Calculated properties

1. diamond cubic silicon, osmium at an interstitial site, charge 0, spin 1, about Td symmetry, nucleus: Si with 4 Si at 2.32 to 2.35 Å, 4.78 Å from the atom with the most spin, mean of 4 alike: r2SCAN on HSE06 geometries (remark: the isotropic part lacks core polarization) Fermi-contact hyperfine coupling a for silicon-29 5.30 MHz, ²⁹Si dipolar hyperfine coupling T (A∥ = a_iso + 2T) 0.41 MHz